{"compound": "LaYSb (lanthanum yttrium antimonide)", "space_group": "I4/mmm, no. 139", "method": "r²SCAN+rVV10", "net spin magnetisation including spin-orbit coupling [μB per formula unit]": 0.39}
{"compound": "PSScSe3", "space_group": "P-1, no. 2", "method": "r²SCAN+rVV10", "theoretical direct band gap [eV]": 1.39}